Simulation summary

crystal	space group	theory	remark	result
NiCu	P4/nmm	PBEsol	doubtful	net spin moment 0.18 μB/atom
β-Ge3N4	P63/m	SevenNet-l3i5+D3(BJ) (machine-learned potential)	-	volume 12.5 Å3/atom